Computed values

With r2SCAN, we obtain for hexagonal WSi₂C₃ (No. 186) a DOS within ~0.4 eV of EF of 0.272 states/eV per atom.
With PBEsol, we obtain for CdHg2BeTe4 (I-4) a cell volume per atom of 31 Å³/atom.
Calculations on tetragonal RhNi₂Ag₃ (No. 123) with LDA yield a cell volume per atom of 14 Å³/atom.
Calculations on tetragonal CaLaLuZn (No. 139) with r2SCAN yield a calculated electronic band gap of 0.0 eV.